First-principles data

[transition-state theory on rev-vdW-DF2//r²SCAN+rVV10 (no better than guessing on published processes)] Si0.5Ge0.5(100)-(2×1), with one H on each dimer atom versus amorphous SiO2 with 4.1 OH per nm², initial uptake of Ge2H6 with no inhibitor, precursor at 10 Pa (remark: this method missed its lab check on sticking probabilities; first steps on ideal surfaces, not a film's selectivity; one patch of a glass that a learned potential made; the slab has a lower form; this approach missed its lab check on selectivity): log10 of the uptake rate on H-terminated SiGe over that on SiO2 (400 °C) = -1.6, log10 of the uptake rate on H-terminated SiGe over that on SiO2 (500 °C) = -1.3, log10 of the uptake rate on H-terminated SiGe over that on SiO2 (600 °C) = -1.0